Calculated properties

Within transition-state theory on rev-vdW-DF2//r2SCAN+rVV10, butanethiol adsorbed on SiO₂ (amorphous, 4.1 surface F per nm²) (1.45 nm² cell, gas at 10 Pa) (remark: not checked against measurements; one patch of a glass that a learned potential made; the slab has a lower form) is found to have a log10(equilibrium coverage) of the molecularly adsorbed species at 250 °C, as a fraction of sites and with reactions neglected of -8.3.

WF6 adsorbed on a full inhibitor layer of acetic acid (bound by AcOH + OH* → C2H3O2* + H2O; 5.4 per nm²) on amorphous Al2O3 with 7.2 OH per nm² (1.11 nm² cell, gas at 10 Pa) was studied in transition-state theory on HSE06-D3(BJ)//r2SCAN+rVV10 (remark: not checked against measurements; one patch of a glass that a learned potential made; the reference layer relaxed to a lower form; the slab has a lower form; with estimated vibrations), where its log10(equilibrium coverage) of the molecularly adsorbed species at 400 °C, as a fraction of sites and with reactions neglected equals -11.0.